Crystal, Space group, Case, Functional, Band gap of the r2SCAN run from which G0W0 starts [eV]
bismuth magnesium iron oxide (BiMg2FeO6), R3, start: r²SCAN, DFT (r2SCAN), 1.22
LiNiSbO4, Imma, start: r²SCAN, DFT (r2SCAN), 1.85
spinel cadmium ferrite, -, start: r²SCAN, DFT (r2SCAN), 1.48